Si$_{0.5}$Ge$_{0.5}$(100)-(2×1):H (one H per dimer atom), etch step (*Si)2SiF2 + HF(g) + H2O(g) → (*Si)SiF3 + *SiH + H2O(g) (HF breaking the Si-Si back bond, with H2O as the proton's relay; once the site has reacted with 1 HF), reactant geometry at Si: r(Si–F) = 1.60, 1.61 Å and r(Si–Si) = 2.34, 2.35 Å, scissile bond 2.35 Å, A$_{cell}$ = 1.22 nm² | HSE06-D3(BJ)//r²SCAN+rVV10 with a ωB97M-V cluster correction (remark: not checked against measurements; one random arrangement of the alloy) | E$_{coads}$ (both molecules before reaction, negative when bound): -0.75 eV | ΔE (separated reactants → separated products): -1.32 eV | energy of the adsorbed products relative to the separated reactants: -1.44 eV | desorption energy E$_{des}$ of the volatile product: 0.12 eV
the gas-phase reaction Zr(NMe2)4(CO) → Zr(NMe2)4 + CO | ωB97M-V//PBE0-D3(BJ) (remark: not checked against measurements) | bond dissociation enthalpy, ΔH_298: 10.9 kJ/mol | reaction Gibbs free energy at 298 K and 1 bar: -33 kJ/mol | reaction Gibbs free energy at 500 K and 1 bar: -63 kJ/mol | reaction Gibbs free energy at 700 K and 1 bar: -92 kJ/mol
isolated slab with 5 metal-atom layers built from bulk P21/c ZrO$_2$ in the (111) orientation, bare slab subjected to a biaxial strain of -3% | one-shot HSE06 on r²SCAN+rVV10 orbitals and geometries (remark: this method missed its lab check; the k-mesh can miss a band edge) | bulk-referenced ionization potential (average of the two surfaces): 8.29 eV
h-BN (P63/mmc), vacancy of B next to a vacancy of N, at the measured lattice, charge -1, spin 1/2, about C2v symmetry, nucleus: N with 3 B at 1.44 to 1.50 Å, 2.48 Å from the atom with the most spin, mean of 2 alike | DFT-HSE06 | PAW-sphere p spin population of the atom: 0.015 electrons
the reaction CH3CH(CH3)NCHCHNC(CH)CH3* → CH3C(CH)NCHCHNC(CH3)CH3* + H* on Al/Ni-terminated NiAl(110) | harmonic transition-state theory on r²SCAN+rVV10//rev-vdW-DF2 (remark: the same calculation in rev-vdW-DF2 missed its lab check on barriers) | log10 k$_f$(200 °C) in s⁻¹: 3.8 | log10 k$_f$(300 °C) in s⁻¹: 5.4 | log10 k$_f$(400 °C) in s⁻¹: 6.6 | log10(k$_{rev}$/s⁻¹) at 300 °C, per site at unit coverages: 6.4
loss of Cl⁻ from TaCl(OH) on gas-phase electron attachment to leave neutral Ta(OH) | CCSD(T)//ωB97X-D3(BJ) (remark: not checked against measurements; a ground state's spin is unsure; spin-contaminated) | 0 K thermochemical threshold energy: 1.53 eV
orthorhombic Cu$_2$GeS$_3$ (Imm2), crystal structure from r2SCAN, cell edges a, c, b in order of increasing length | DFT-r2SCAN (remark: its Fermi surface is small, so slight doping could change this greatly; it has a gap, or nearly one, in some functional, so may be no metal) | specific Sharvin conductance, (111) plane: 0.0145 ×10¹⁵ S/m²
gaseous IrO(OH)2⁺, singlet, cation of: dihydroxooxoiridium | ωB97M-V//ωB97X-D3(BJ) | ΔE$_{elec}$(triplet − singlet): 0.36 eV
zinc blende GaN co-doped with 12.5% Sr and 12.5% Ti on the cation sites, σ = 0, single SQS configuration, Ga$_{36}$Sr$_6$Ti$_6$N$_{48}$ | r²SCAN+rVV10 (remark: not checked against measurements; sensitive to the k-mesh or electronic state) | ΔE vs. wurtzite (B4): 24.3 meV per formula unit
InGaZnO$_4$ with an amorphous structure, Zn atom (with a share of the trapped electrons; neighbours O at 1.94 and 2.13 Å; H at 1.86 Å; nearest metal Ga at 2.46 Å; 1.75 Å from the defect) at an O vacancy holding one H (charge -1; as H on metal; the missing O was bonded to 1 In, 2 Ga and 1 Zn; nearest metals Zn at 1.8 Å, Ga at 2.2 Å, Ga at 2.4 Å, In at 2.5 Å and Ga at 2.9 Å) | DFT-r2SCAN (remark: such values missed their lab check; a learned potential made the glass; it may ionize in a larger cell; metals trap two of the electrons, and in HSE06 such forms are almost never as stable as charge +1; includes a lasting rearrangement of the glass; the sign means little, as η is near 1) | electric quadrupole interaction constant C_Q(⁶⁷Zn): -20.4 MHz | EFG tensor asymmetry: 0.94
orthorhombic Ni$_2$Si (Pnma), nickel antisite on the silicon site | PBEsol + defect scattering theory (remark: not checked against measurements) | direction-averaged residual resistivity per atomic percent in the dilute limit: 18.5 μΩ cm per at.%
H–Si pair (neutral atoms, isolated), lowest-energy electronic solution found | scalar-relativistic r²SCAN | highest occupied one-electron energy level at an internuclear separation of 0.05 Å: -6.69 eV | highest occupied one-electron energy level at an internuclear separation of 0.07 Å: -6.64 eV | highest occupied one-electron energy level at an internuclear separation of 0.1 Å: -6.54 eV | highest occupied one-electron energy level at an internuclear separation of 0.125 Å: -6.48 eV | highest occupied one-electron energy level at an internuclear separation of 0.15 Å: -6.43 eV | highest occupied one-electron energy level at an internuclear separation of 0.2 Å: -6.38 eV
cubic Rh$_2$As (Fm$\bar{3}$m) | DFT-HSE06 (remark: not checked against measurements) | product of bulk resistivity and electron mean free path, ρ₀λ, for constant mean free path: 10.4 ×10⁻¹⁶ Ω m²
monoclinic HfO2 (P21/c), Mo on Hf's site, charge -3, spin 1/2, about C1 symmetry, nucleus: Mo with 5 O at 2.04 to 2.27 Å and 1 Hf at 2.74 Å, part of the defect and with the most spin | DD-PBE0 on HSE06 geometries (remark: transition-metal guests' couplings missed their lab check; this charge is never the stable one; the orbital term is left out, and may be large) | isotropic ⁹⁵Mo hyperfine coupling a: 112 MHz | axial ⁹⁵Mo hyperfine coupling b (A∥ = a + 2b): 23.5 MHz
transition state of the gas-phase abstraction Pt(MeCp)(CH3)3 + OH → Pt(cyclo[C(CH2)CHCHCHCH])(CH3)3 + H2O, reaction path with spin multiplicity 2 | ωB97X-D3(BJ) | imaginary frequency magnitude: 827 cm^-1 | Σq_Hirshfeld (atoms of reactant 1): 0.11 e | N$_α$ − N$_β$ on the first reactant fragment: 0.35
alpha-quartz SiO$_2$ (P3$_2$21), silver interstitial defect, net magnetization 1 μB (q = +2), 0 μB (q = +1) | HISS (remark: this method missed its lab check) | (+1/+2) charge transition level above the VBM: 0.69 eV | (+1/+2) charge transition level below the CBM: 8.28 eV